DFT results

- Ba1 In1 Se2 (P2_1/c): r²SCAN+rVV10 modulus of the indium nuclear quadrupole coupling e²Qq/h 134 MHz, highest zero-field quadrupole resonance frequency of the In nuclei 21.7 MHz
- Ca1 La1 Pt1 (P4/mmm): r2SCAN modulus of the lanthanum nuclear quadrupole coupling e²Qq/h 35.3 MHz, highest zero-field quadrupole resonance frequency of the La nuclei 7.57 MHz
- PbWO4I (C2/m): r²SCAN+rVV10 modulus of the iodine nuclear quadrupole coupling e²Qq/h 2391 MHz, highest zero-field quadrupole resonance frequency of the I nuclei 717 MHz
- LiPaNSe (R-3m): r2SCAN modulus of the nitrogen nuclear quadrupole coupling e²Qq/h 0.262 MHz, highest zero-field quadrupole resonance frequency of the N nuclei 0.197 MHz, principal component of the electric field gradient at the selenium site 4.38 ×10²¹ V/m², electric field gradient asymmetry η at the selenium nucleus 0.00